{"formula": "O vacancy near the Al2O3/cation-terminated In0.5Ga0.5As(001) interface", "case": "3.3 Å into the amorphous Al2O3 from interface 2, the lower cation-terminated (001) face of In0.5Ga0.5As against Al2O3, at a site bonded to 3 Al", "xc": "TASK", "remark": "one site in one model; shallow levels aren't counted; a nearby site is lower; a lower state of another sort isn't counted; a lower structure may be missing", "stable charge across the gap of In0.5Ga0.5As [e]": 2}